DFT results

ordered Ge$_{0.75}$Si$_{0.25}$ (C2/m), +3% uniaxial deformation along [001] by DFT-LDA → longest Si–neighbour distance in the first coordination sphere 2.435 Å, average strain perpendicular to the loading direction -0.573 %
HgSiO$_3$ (C2/m), at p = 6 GPa by GGA-PBE → longest Si–neighbour distance in the first coordination sphere 1.871 Å, relative volume change -6.278 %
ZrTi3Si2Ge2 (Pm), at 12 GPa by r²SCAN → longest Si–neighbour distance in the first coordination sphere 2.764 Å, relative volume change -7.030 %
ordered Si$_{0.5}$Ge$_{0.5}$ (C2/m), -0.75% (100) biaxial strain by GGA-PBE → longest Si–neighbour distance in the first coordination sphere 2.438 Å, strain perpendicular to the (100) plane 0.356 %
GeSi$_2$O$_6$ (C2), -3% (001) biaxial strain by GGA-PBEsol → longest Si–neighbour distance in the first coordination sphere 1.631 Å, strain perpendicular to the (001) plane 1.091 %
MoCr$_2$Si$_6$ (C222), -1.6% (001) biaxial strain by GGA-PBE → longest Si–neighbour distance in the first coordination sphere 2.603 Å, strain perpendicular to the (001) plane 0.897 %
Hf$_2$Ti$_5$IrSi$_8$ (Pm), +1.2% (010) biaxial strain by r²SCAN → longest Si–neighbour distance in the first coordination sphere 3.078 Å, strain perpendicular to the (010) plane -0.953 %
ordered Ge$_{0.5}$Si$_{0.5}$O$_2$ (Cmmm), +1.6% uniaxial deformation along [100] by GGA-PBEsol → longest Si–neighbour distance in the first coordination sphere 1.833 Å, average strain perpendicular to the loading direction -0.185 %